First-principles data

Calculations on LuGaO3 in P63/mmc (+0.5% biaxial strain in the (0001) plane) with PET-OMAD-S (machine-learned potential) yield a lowest optical phonon at the zone centre (negative if imaginary) of 68.09 cm⁻¹.
With PET-OMat-S (machine-learned potential), we obtain for a sheet of GeSe (-1.5% biaxial strain in its plane) a lowest optical phonon at the zone centre (negative if imaginary) of 70.05 cm⁻¹.
Calculations on half-Heusler TiNiGe in #216 with DFT-r2SCAN yield a lowest optical phonon at the zone centre (negative if imaginary) of 246.5 cm⁻¹.
Calculations on Br3 Li1 Nb1 in #194 with SevenNet-l3i5 (machine-learned potential) (remark: doubtful: it relaxed to a cell whose proportions differ from the given one's by over 8%) yield a lowest optical phonon at the zone centre (negative if imaginary) of -164.5 cm⁻¹.